Simulation summary

1. Ag2ZnGeTe4 in I-42m: rev-vdW-DF2 calculated band gap 0.00 eV
2. InTaO4 in Cmmm, biaxial ε∥ = +3%, (001) plane: DFT-HSE06 calculated band gap 3.91 eV
3. Cd2Hg2ZnSe5 in R3m, -1.2% biaxial strain in the (10-10) plane: DFT-HSE06 calculated band gap 0.59 eV
4. Ni2GeO4 in Fd-3m, biaxial ε∥ = +1%, (001) plane: optB86b-vdW calculated band gap 0.69 eV